DFT results

| formula | symmetry | system | theory | remark | ²⁵Mg Fermi contact term a_iso [MHz] | dipolar hyperfine constant b(²⁵Mg) with A∥ = a + 2b [MHz] |
|---|---|---|---|---|---|---|
| cubic magnesium oxide (MgO) | No. 225 | C substitutional on O, charge +2, spin 1, about C2v symmetry, nucleus: Mg with 6 O at 2.02 to 2.38 Å, 3.18 Å from the atom with the most spin, mean of 2 alike | r2SCAN on HSE06 geometries | this charge is never the stable one; the isotropic part lacks core polarization | -0.83 | -0.21 |